[MACE-MPA-0+D3(BJ) (machine-learned potential)] Mo4SeS7 [Cm], neutral S vacancy (site 4 of 7), 24-atom cell, from the pure elements: energy of formation = 3.1 eV
[LAK] IrPdGe [P4/nmm]: D(E) averaged from about 0.4 eV below to about 0.4 eV above EF = 0.545 states/eV per atom
[DFT (LDA)] HfNbCN (11-20) surface [R3m, rhombohedral], 4.7 Å film (remark: doubtful): D(E) averaged from about 0.2 eV below to about 0.2 eV above EF = 0.437 states/eV per atom
[DFT (LDA)] γ-AlH3 (001) surface, 8.6 Å film (remark: doubtful: it includes the strain energy of another functional's geometry): specific surface energy = 1.0 J/m²
[r2SCAN+D3(BJ)] Sn3S2Se4 [C2/m, monoclinic], 2D sheet, 1 layer: cleaving energy = 0.3 J/m²
[DFT-PBEsol] Si2Se3S, sheet (remark: doubtful: it includes the strain energy of another functional's geometry): mixing energy relative to isostructural SiS2 and SiSe2 sheets = 2.308 meV atom⁻¹
[DFT-PBE] SrGa2H2 [P-3m1], neutral H interstitial, 30-atom cell: D(E) averaged from about 0.4 eV below to about 0.4 eV above EF = 0.106 states/eV per atom
[MACE-MPA-0 (machine-learned potential)] Ni2Cu2Al3 [C2/m, monoclinic]: isotropic shear modulus μ (Hill approximation) = 49.48 GPa, E_Hill = 132.1 GPa